DFT results

| Formula | Space group | System | Functional | Remark | Result | measured |
|---|---|---|---|---|---|---|
| CH₃C(O)CHC(CH₂)O adsorbate on the Al/Co-terminated CoAl(110) facet | - | - | rev-vdW-DF2 | - | shortest bond from adsorbate C to surface Co 2.05 Å; shortest bond from adsorbate C to surface Al 2.49 Å; shortest bond from adsorbate O to surface Al 1.84 Å; shortest bond from adsorbate O to surface Co 2.11 Å; longest C-C bond length within the adsorbate 1.51 Å; longest C-O bond length within the adsorbate 1.41 Å | - |
| OH-covered wurtzite ZnO(0001) with 5.6 bridging OH groups per nm² | - | reaction O-H* + InMe3 → O-InMe2* + CH4 (first ligand exchange), 1.08 nm² cell | RPBE//r2SCAN+rVV10 | not checked against measurements; the polar slab has an unscreened field | adsorption energy before reaction (negative if bound) -0.19 eV; reaction energy (from the separated reactants to the separated products) -1.32 eV; reaction energy (from the separated reactants to the separated products, at the best site found) -1.37 eV; reaction energy (from the separated reactants to the adsorbed products, before desorption) -1.12 eV; desorption energy of the gaseous product -0.19 eV | - |
| Ta₃Ga₂ | P4/mbm | r2SCAN structure | LAK + Boltzmann transport with a constant mean free path | the same calculation in r2SCAN missed its lab check; so anisotropic that a polycrystal's value can lie far from the mean | ordinary weak-field Hall coefficient at 295 K (negative if electron-like) (field along a) 4.83 ×10⁻¹⁰ m³/C; ordinary weak-field Hall coefficient at 295 K (negative if electron-like) (field along c) -1.97 ×10⁻¹⁰ m³/C; ordinary weak-field Hall coefficient at 295 K (negative if electron-like) (averaged over directions) 2.56 ×10⁻¹⁰ m³/C | - |
| vacant O site near the interface of SiO₂ on 4H-SiC (0001) and (000-1) | - | 0.7 Å into the amorphous SiO2 from interface 2, the C face, (000-1), of 4H-SiC against SiO2, at a site bonded to 1 C + 1 Si | hybrid DFT (HSE06) | one site in one model; one charge is only metastable; this method missed its lab check; includes rebonding | vertical level above valence band of 4H-SiC (charge -1 to 0) 2.34 eV; relaxation energy after the vertical transition (charge -1 to 0) 1.63 eV; mass-weighted displacement ΔQ between the charge states (0/-1) 5.2 amu^½ Å | - |
| ZnInGaO4 | R3m | Y on In's site, ordered model, neutral | hybrid DFT (HSE06) | its small supercell probably lowers the symmetry | distance from Y to O (the 3 nearest O) 2.24 Å; stretching force constant between Y and O (the 3 nearest O) 4.5 eV/Å²; distance from Y to O (the 4th to 6th nearest O) 2.28 Å; stretching force constant between Y and O (the 4th to 6th nearest O) 3.2 eV/Å² | - |
| gaseous AsMe2 | - | - | PBE0-D3(BJ) | - | As-C distance (centre to ligand) 1.963 Å; intrinsic atomic orbital charge on the central As 0.34 e; Bader charge on the central As 0.58 e | - |
| bare ruthenium(0001) | - | reaction HfCp2Cl2 → C10H9Cl2Hf* + H* (by C-H scission; HfCp2Cl2 = dichlorobis(cyclopentadienyl)hafnium) at a full inhibitor layer of acetylacetone (enol) (bound by Hacac → C5H7O2* + ½ H2; 2.5 per nm²), 1.57 nm² cell | r2SCAN+rVV10 | an unconfirmed saddle; the inhibitors move aside, over an unknown barrier | Bader charge of the reacting Ru atom at the transition state 0.12 e; Bader charge of the reacting C atom at the transition state -0.25 e; Bader charge of the reacting H atom at the transition state -0.03 e | - |
| CoSi | P2₁3 | (301) face, outer planes as cut: Si/Si/Co/Co at depths of 0.0/0.1/0.4/0.6 Å | optB88-vdW//rev-vdW-DF2 | not checked against measurements | work function 4.8 eV | CoSi (P213): work function 4.87 eV (polycrystal) |
| amorphous In-Ga-Zn oxide (In:Ga:Zn = 1:1:2) | - | Zn atom (bonded to 4 O; 3.67 Å from the defect) at an O vacancy holding one H (charge -1; as H on metal; the missing O was bonded to 1 Ga and 2 Zn; nearest metals Ga at 1.8 Å, Zn at 2.0 Å, Zn at 2.6 Å, Zn at 3.2 Å and Zn at 3.7 Å) | LAK on r2SCAN geometries | such values missed their lab check; a learned potential made the glass; it may ionize in a larger cell; metals trap two of the electrons, and in HSE06 such forms are almost never as stable as charge +1; includes a lasting rearrangement of the glass | quadrupole coupling C_Q of ⁶⁷Zn 27.4 MHz | - |
| A15 Mo3Sn | Pm-3n | - | RPBE | not checked against measurements | squared Drude plasma energy 25.7 eV² | - |
| vacant O site near the interface of the Hf₀.₅Zr₀.₅O₂/SiO₂ stack on the (001) face of Si | - | 0.1 Å into the amorphous Hf0.5Zr0.5O2 from interface 3, the second interface of SiO2 with Hf0.5Zr0.5O2, at a site bonded to 1 Si + 1 Zr | DFT (r2SCAN) | one site in one model; shallow levels aren't counted | stable charge across the gap of Si 0.00 e | - |
| α-quartz SiO₂ | P3₂21 | complex of substitutional arsenic on the silicon site and substitutional nitrogen on the oxygen site, charge +1, spin 1/2, about C1 symmetry, nucleus: O with 2 Si at 1.59 to 1.62 Å, 2.63 Å from the atom with the most spin | PBEsol on HSE06 geometries | - | isotropic ¹⁷O hyperfine coupling a -2.57 MHz; axial ¹⁷O hyperfine coupling b (A∥ = a + 2b) -2.20 MHz; quadrupole coupling eQVzz/h of ¹⁷O -4.98 MHz; net spin on the atom (in its Voronoi cell) 0.012 electrons | - |
| a-HfO₂ with a surface OH coverage of 6.7 per nm² | - | (diethylamino)trimethylsilane adsorbed, 1.19 nm² cell | transition-state theory on HSE06-D3(BJ)//r2SCAN+rVV10 | not checked against measurements; one patch of a glass that a learned potential made | Arrhenius activation energy of molecular desorption (250 °C) 1.13 eV; log10 of the rate constant of molecular desorption in s⁻¹ (150 °C) 5.6; log10 of the rate constant of molecular desorption in s⁻¹ (250 °C) 8.2; log10 of the rate constant of molecular desorption in s⁻¹ (350 °C) 10.0; log10 of the rate constant of molecular desorption in s⁻¹ (450 °C) 11.2 | - |
| otherwise Cl-covered Ge(001)-2×1 | - | reaction H* + H* → H2(g) (recombinative desorption) at the two atoms of one dimer (Ge-H and Sn-H), 2.56 nm² cell | transition-state theory on HSE06-D3(BJ)//r2SCAN+rVV10 | r2SCAN+rVV10 missed its lab check on barriers; the surface rearranged as it relaxed | log10 of the rate constant of crossing the barrier in s⁻¹ (300 °C) -1.5; log10 of the rate constant of crossing the barrier in s⁻¹ (400 °C) 0.7; log10 of the rate constant of crossing the barrier in s⁻¹ (500 °C) 2.4 | - |
| amorphous SiOCN with 11% H (modelled as Si40O40N18C10H14) | - | reaction Si-N + HF → Si-F + H-N of one molecule with one Si-N bond, at one 1.72 Å bond picked as typical, with the attacked Si bonded to 2 O and 2 N, and the leaving N to 3 Si at angles of 118° and 118° to the bond | r2SCAN+rVV10 | barely checked against measurements; the glass is a bond-switching model; other bonds change too; probably about 0.2 eV too low, to judge by coupled cluster on molecules; the highest of 2 saddles; the attacked bond doesn't fully break | transition-state energy (relative to the free gas and the empty glass) 1.31 eV; activation barrier (from the molecule's lowest state beside the bond) 1.65 eV | - |
| Nb | - | diffusion of the Ag_Nb-V_Nb complex, path: the lowest for long-range travel | DFT (r2SCAN) | a rival form or path lies close; the same calculation in PBEsol missed its lab check | lowest principal value of the saddle's elastic dipole less the ground state's orientation average (positive if it expands the crystal) -5.3 eV; middle principal value of the saddle's elastic dipole less the ground state's orientation average (positive if it expands the crystal) 4.3 eV; highest principal value of the saddle's elastic dipole less the ground state's orientation average (positive if it expands the crystal) 4.3 eV | - |